First-principles data

When the reactant complex of the gas-phase protolysis Ni(dmap)2 + CH3OH → Ni(CH3O)(dmap) + Hdmap (singlet; Hdmap: 1-dimethylamino-2-propanol, dmap: 1-dimethylamino-2-propoxide) is calculated with PBE0-D3(BJ)//ωB97X-D3(BJ) (remark: not checked against measurements), the H(298 K) − ΣH(free reactants, 298 K) is -45.2 kJ/mol. We ran r2SCAN-D4//ωB97X-D3(BJ) on the product complex of the gas-phase protolysis Pt(CH3)3Cp + CH3C(O)OH → Pt(CH3C(O)O)(CH3)2Cp + CH4 (2S+1 = 1) (remark: not checked against measurements) and found that its H(298 K) − ΣH(free reactants, 298 K) is -32.2 kJ/mol. We ran PW6B95-D3(BJ)//ωB97X-D3(BJ) on the post-reactive complex for IrF₆ + Ga(CH₃)₃ → Ir(CH₃)F₅ + Ga(CH₃)₂F (ligand exchange, gas phase) (on the quartet potential energy surface) (remark: not checked against measurements; strong spin-orbit coupling is left out) and found that its H(298 K) − ΣH(free reactants, 298 K) is -333.3 kJ/mol. We ran r2SCAN-D4//ωB97X-D3(BJ) on the pre-reactive complex for the protonolysis reaction Sn(CH₃)₂F₂ + HF → Sn(CH₃)F₃ + CH₄ in the gas phase (2S+1 = 1) (remark: not checked against measurements) and found that its H(298 K) − ΣH(free reactants, 298 K) is -43.0 kJ/mol. We ran PBE0-D3(BJ)//ωB97X-D3(BJ) on the product adduct Zr(N(CH₃)₂)Cl₃···Al(N(CH₃)₂)2Cl of the gas-phase ligand exchange between ZrCl₄ and Al(N(CH₃)₂)3 (2S+1 = 1) (remark: not checked against measurements) and found that its H(298 K) − ΣH(free reactants, 298 K) is -194.1 kJ/mol. We ran ωB97M-V//ωB97X-D3(BJ) on the pre-reactive complex for the protonolysis reaction Hf(NH₂)₃Cl + NH₃ → Hf(NH₂)₄ + HCl in the gas phase (2S+1 = 1) (remark: not checked against measurements) and found that its H(298 K) − ΣH(free reactants, 298 K) is -68.0 kJ/mol. We ran PW6B95-D3(BJ)//ωB97X-D3(BJ) on the reactant complex of the gas-phase ligand exchange SiH2Cl2 + Si(CH3)3(N(CH3)2) → SiHCl2N(CH3)2 + SiH(CH3)3 (2S+1 = 1) (remark: not checked against measurements) and found that its H(298 K) − ΣH(free reactants, 298 K) is -23.2 kJ/mol. We ran PBE0-D3(BJ)//ωB97X-D3(BJ) on the product complex of the gas-phase protolysis Rh(cod)Cp + HBr → Rh(cod)Br + CpH (singlet; cod: 1,5-cyclooctadiene) (remark: not checked against measurements) and found that its H(298 K) − ΣH(free reactants, 298 K) is -23.8 kJ/mol. When the product complex of the gas-phase ligand exchange Ti(N(CH3)2)2Cl2 + Si2H6 → TiH(N(CH3)2)Cl2 + CH3N(CH3)SiH2SiH3 (singlet) is calculated with ωB97M-V//ωB97X-D3(BJ) (remark: not checked against measurements), the H(298 K) − ΣH(free reactants, 298 K) is 15.3 kJ/mol. We ran PBE0-D3(BJ)//ωB97X-D3(BJ) on the pre-reaction complex of the gas-phase ligand exchange HfF₄ + SiH(CH₃)₃ → HfHF₃ + SiF(CH₃)₃ (2S+1 = 1) (remark: not checked against measurements) and found that its H(298 K) − ΣH(free reactants, 298 K) is -31.8 kJ/mol. When the reactant complex of the gas-phase abstraction Rh(EtCp)(cod) + OH → Rh(cyclo[CH2CH2CHCHCH2CHCHCH])(EtCp) + H2O (doublet; cod: 1,5-cyclooctadiene) is calculated with PW6B95-D3(BJ)//ωB97X-D3(BJ) (remark: not checked against measurements), the H(298 K) − ΣH(free reactants, 298 K) is -73.4 kJ/mol. We ran PW6B95-D3(BJ)//ωB97X-D3(BJ) on the reactant complex of the gas-phase abstraction Al(C2H5)3 + Cl → Al(CH3CH)(C2H5)2 + HCl (doublet) (remark: not checked against measurements) and found that its H(298 K) − ΣH(free reactants, 298 K) is -248.1 kJ/mol. When the pre-reaction complex of the gas-phase ligand exchange Hf(CH₃O)(CH₃)₃ + Al(CH₃)₃ → Hf(CH₃)₄ + Al(CH₃O)(CH₃)₂ (2S+1 = 1) is calculated with ωB97M-V//ωB97X-D3(BJ) (remark: not checked against measurements), the H(298 K) − ΣH(free reactants, 298 K) is -78.3 kJ/mol. When the reactant complex of the gas-phase protolysis Hf(N(CH₃)₂)4 + N₂H₄ → Hf(N(CH₃)₂)3(NH₂NH) + HN(CH₃)₂ (2S+1 = 1) is calculated with PBE0-D3(BJ)//ωB97X-D3(BJ) (remark: not checked against measurements), the H(298 K) − ΣH(free reactants, 298 K) is -52.5 kJ/mol. We ran ωB97M-V//ωB97X-D3(BJ) on the reactant complex of the gas-phase abstraction Ru(CH2CHCH2)2(cod) + OH → Ru(cyclo[CH2CH2CHCHCH2CHCHCH])(CH2CHCH2)2 + H2O (doublet; cod: 1,5-cyclooctadiene) (remark: not checked against measurements) and found that its H(298 K) − ΣH(free reactants, 298 K) is -3.0 kJ/mol. We ran PBE0-D3(BJ)//ωB97X-D3(BJ) on the reactant complex of the gas-phase ligand exchange TaH3Cp2 + Al(CH3)3 → TaH3(CH3)Cp + Al(CH3)2Cp (2S+1 = 1) (remark: not checked against measurements) and found that its H(298 K) − ΣH(free reactants, 298 K) is -73.9 kJ/mol. When the post-reactive complex for TaH₂(CH₃)Cl₂ + SiH₄ → TaH₃Cl₂ + SiH₃CH₃ (ligand exchange, gas phase) (2S+1 = 1) is calculated with PW6B95-D3(BJ)//ωB97X-D3(BJ) (remark: not checked against measurements), the H(298 K) − ΣH(free reactants, 298 K) is -38.8 kJ/mol. When the product complex of the gas-phase ligand exchange Co(Me-amd)2 + AlCl3 → Co(Me-amd)Cl + Al(Me-amd)Cl2 (quartet; Me-amd: N,N'-dimethylacetamidinate) is calculated with ωB97M-V//ωB97X-D3(BJ) (remark: not checked against measurements), the H(298 K) − ΣH(free reactants, 298 K) is -279.0 kJ/mol.